{"compound": "orthorhombic ZnInAlO₄", "space_group": "Cmcm", "system": "(010) slab", "method": "r2SCAN", "surface energy γ [J m-2]": 1.30}
{"compound": "rhombohedral CuSiAsTe", "space_group": "R3m", "system": "(011̄2) slab", "method": "r²SCAN+rVV10", "surface energy γ [J m-2]": 0.41}
{"compound": "orthorhombic Mg₃Ga₂Ge₃", "space_group": "Pnma", "system": "(011) slab", "method": "r2SCAN", "surface energy γ [J m-2]": 0.67}
{"compound": "Bi3Te2Se2", "space_group": "C2/m", "system": "(40-1) surface", "method": "r²SCAN+rVV10", "surface energy γ [J m-2]": 0.31}
{"compound": "Rh2O3", "space_group": "R-3c", "system": "(10-17) surface", "method": "r2SCAN", "remark": "may be polar", "surface energy γ [J m-2]": 1.91}
{"compound": "orthorhombic TmCoGe₂", "space_group": "Cmcm", "system": "(001) slab, spin-restricted", "method": "r2SCAN", "surface energy γ [J m-2]": 1.20}
{"compound": "Ba24NiZr5O36", "space_group": "P-3", "system": "(01-11) surface, no spin", "method": "r2SCAN", "remark": "may be polar", "surface energy γ [J m-2]": 0.81}
{"compound": "orthorhombic LiSrYS₃", "space_group": "Pnma", "system": "(012) slab", "method": "r2SCAN", "surface energy γ [J m-2]": 0.69}